DFT results

orthorhombic SnPN3 in Amm2, neutral P vacancy, 30 atoms/cell by PBE+D3 => net spin moment of the cell 2.971 μB, largest spin moment on one atom 0.804 μB
PbZnSSe in P3m1, Al substituting for Pb (3-fold site), 12.5% Al by PBE+D3(BJ) (remark: doubtful: the moment doesn't fit the electron count, so bands are partly filled on this k-mesh) => net spin moment of the cell 0.667 μB, largest spin moment on one atom 0.052 μB
rhombohedral ordered In0.5Ga0.5S0.5Se0.5 in R3m, neutral In vacancy, 28 atoms/cell by DFT-LDA (remark: doubtful: the moment doesn't fit the electron count, so bands are partly filled on this k-mesh) => net spin moment of the cell 0.541 μB, largest spin moment on one atom 0.086 μB
trigonal Hg2Cd4S3Se3 in P3m1, neutral Li at an interstitial site, 36 atoms/cell by DFT (PBE) (remark: doubtful) => net spin moment of the cell 0.384 μB, largest spin moment on one atom 0.019 μB
C in Fd-3m, neutral H interstitial, 32-atom cell by PBE+D3(BJ) => net spin moment of the cell 1 μB, largest spin moment on one atom 0.285 μB
alpha-V2O5 in Pmmn, N substituting for O (1-fold site), 5% N by PBE+D3(BJ) => net spin moment of the cell 1 μB, largest spin moment on one atom 0.470 μB
hexagonal TlAlS2 in P6_3/mmc, Mn at the Al position, 1-in-8 replacement by B3LYP => net spin moment of the cell 4 μB, largest spin moment on one atom 3.954 μB
Sb2S2BrI, Se substituting for I in a sheet, 25% Se by DFT (PBEsol) => net spin moment of the cell 1 μB, largest spin moment on one atom 0.177 μB
monoclinic ordered AlTe0.5Se0.25S0.25 in Pm, P at the S position, 1-in-4 replacement by DFT (PBE) (remark: doubtful: the moment doesn't fit the electron count, so bands are partly filled on this k-mesh) => net spin moment of the cell 0.885 μB, largest spin moment on one atom 0.159 μB
hexagonal ordered Mo0.5W0.5S2 in P-6m2, Cl at the S position (next to 3 W), 1-in-16 replacement by DFT (PBE) (remark: doubtful) => net spin moment of the cell 0.001 μB, largest spin moment on one atom 0.000 μB
GeSi3O8 in C2, neutral Si vacancy (site 1 of 2), 24-atom cell by PBE+D3(BJ) => net spin moment of the cell 4 μB, largest spin moment on one atom 0.559 μB
tetragonal GeSe2 in I-42d, Cl at the Se position, 1-in-16 replacement by DFT (PBE) => net spin moment of the cell 1 μB, largest spin moment on one atom 0.076 μB
tetragonal ScPO4 in I-4, Pb at the Sc position, 1-in-4 replacement by revPBE => net spin moment of the cell 1 μB, largest spin moment on one atom 0.149 μB
GaAl2N3 in R3, Sn substituting for Ga (site 1 of 2), 1 in 8 by r2SCAN meta-GGA => net spin moment of the cell 0.926 μB, largest spin moment on one atom 0.146 μB
monoclinic ordered Si2.5Ge0.5N4 in Pm, C at the N position (site 8 of 8), 6.25% C substitution by r2SCAN meta-GGA => net spin moment of the cell 0.999 μB, largest spin moment on one atom 0.389 μB
hexagonal SnKP in P6_3mc, neutral Sn vacancy, 24 atoms/cell by DFT-LDA (remark: doubtful: the moment doesn't fit the electron count, so bands are partly filled on this k-mesh) => net spin moment of the cell 0.696 μB, largest spin moment on one atom 0.093 μB
ordered AlSe0.5S0.5, neutral Al vacancy (next to 1 Al and 3 S) in a sheet, 36 atoms/cell by DFT (PBEsol) => net spin moment of the cell 1 μB, largest spin moment on one atom 0.047 μB
triclinic ordered In0.4Ga0.6As0.6Sb0.4 in P1, Ge at the Sb position (next to 1 Ga and 3 In), 1-in-6 replacement by r2SCAN meta-GGA (remark: doubtful: the moment doesn't fit the electron count, so bands are partly filled on this k-mesh) => net spin moment of the cell 0.764 μB, largest spin moment on one atom 0.092 μB
Al4Se3S in P3m1, Cd substituting for Al (site 1 of 4), 1 in 16 by PBE+D3(BJ) (remark: doubtful: the moment doesn't fit the electron count, so bands are partly filled on this k-mesh) => net spin moment of the cell 0.559 μB, largest spin moment on one atom 0.040 μB
rhombohedral Mn3MgLi2O8 in R-3m, neutral Li vacancy, 56 atoms/cell by r2SCAN meta-GGA => net spin moment of the cell 35 μB, largest spin moment on one atom 2.572 μB
rhombohedral NiCoVSi3 in R3m, neutral antisite Co on the Si sublattice (next to 3 Co and 1 Ni), 24 atoms/cell by DFT (PBE) => net spin moment of the cell 1 μB, largest spin moment on one atom 0.953 μB
trigonal Ge2Si in P3m1, neutral Si vacancy (site 2 of 4), 36 atoms/cell by DFT (PBE) (remark: doubtful) => net spin moment of the cell 0.274 μB, largest spin moment on one atom 0.013 μB
monoclinic GaNaK2As2 in C2/c, Pb at the Ga position, 1-in-4 replacement by mBJ (remark: doubtful) => net spin moment of the cell 1 μB
rock-salt YN in Fm-3m, neutral Li interstitial, 32-atom cell by LAK (remark: doubtful) => net spin moment of the cell 0.001 μB, largest spin moment on one atom 0.000 μB